According to rev-vdW-DF2, the reaction Ru(PhEt)(chd)* → Ru(PhEt)* + chd* on Ru(10-11) (PhEt: ethylbenzene, chd: 1,3-cyclohexadiene) (remark: this method missed its lab check; only an estimate, as no saddle converged) has a transition-state energy relative to the gas-phase reactant of 0.38 eV.